DFT results

B3LYP-D4/C-PCM run on the intermediate in the aqueous cleavage of the Ti-N bond of Ti(OH)3-NH2 (a cluster model of the oxidised surface of a nitride of Ti) by HF, 3 further explicit waters, etchant at 1 mol/L, a path on which the metal first binds the new group; at this point: with the bond whole and a new group other than water on the metal finished: angle subtended at the central atom by the added group and the leaving group = 157 deg
B3LYP-D4/C-PCM run on Int2 (Ga(OH)2(H2O)-PH2 + HF, Ga–P cleavage, GaP cluster model, aq.), 1 further explicit water, etchant at 1 mol/L, a path on which the metal first binds the new group; at this point: with the bond whole and a new group other than water on the metal finished: angle subtended at the central atom by the added group and the leaving group = 86 deg